compound, symmetry, system, theory, remark, specific surface energy [J m⁻²]
TiVI₆, "R3, No. 146", (101̄4)-oriented surface, r2SCAN meta-GGA, may be polar, 0.1
Zr₃Cu₂Zn, "Fd3̄m, No. 227", (111)-oriented surface, r2SCAN meta-GGA, -, 1.8
BeIn₂SiN₄, "I4̄2m, No. 121", (110)-oriented surface, r2SCAN meta-GGA, -, 1.6
1T-SiTe₂, -, (0001)-oriented surface, vdW-DF3-opt2, -, 0.2
Ti₃IrN, "Cmcm, No. 63", (130)-oriented surface, DFT (PBEsol), -, 2.2
AgMgGaSe₃, "C222₁, No. 20", (301)-oriented surface, r2SCAN+rVV10, -, 0.6
Pd₂BiTe, "P6̄m2, No. 187", (101̄0)-oriented surface, RPBE, -, 0.4
L12 Fe₃Al, "Pm3̄m, No. 221", (221)-oriented surface, r2SCAN meta-GGA, -, 2.4
PdSiS3, C2/m, (001) surface, r2SCAN+rVV10, -, 0.1
La₁₇Sn₆WO₃₆, "P1, No. 1", (100)-oriented surface, r2SCAN meta-GGA, perhaps lowered by a distortion, 0.6
Ti₃C₂P, "P6₃/mmc, No. 194", (0001)-oriented surface, r2SCAN meta-GGA, -, 1.9
Zr₆Sn₂O, "P4/mnc, No. 128", (101)-oriented surface, r2SCAN meta-GGA, -, 1.4